DFT results

Formula & Symmetry & Functional & Result \\
\hline
elpasolite AlLiK2F6 & - & r2SCAN meta-GGA & electronic contribution to the dielectric constant 2.03; minimum optical vibrational frequency 125 cm-1; highest zone-centre phonon wavenumber with the longitudinal-optical (LO) correction 653 cm-1 \\
rhombohedral NiSrF6 & R-3m & r²SCAN+U & shear modulus G 30 GPa; Young's modulus 77 GPa \\